First-principles data

| crystal | symmetry | system | theory | result |
|---|---|---|---|---|
| Cd2ZnTe3 | Cc | temperature: 900, bands: hse06, carriers: holes, doping: 19 | phonons at Γ and the response to a field (r2SCAN+rVV10) | static dielectric constant ε_s (AMSET input) 10.5; effective polar optical phonon energy ħω_po 22 meV |
| HgIn4Te3 | C2/m, no. 12 | - | r2SCAN meta-GGA | calculated band gap 0.10 eV |
| Sc3InS6 | R3 | - | strained cells' levels (r2SCAN, without spin-orbit coupling) | valence-band deformation potential 2.3 eV |
| barite-type rubidium perchlorate | - | - | DD-RSH-CAM with spin-orbit coupling | calculated band gap 11.59 eV |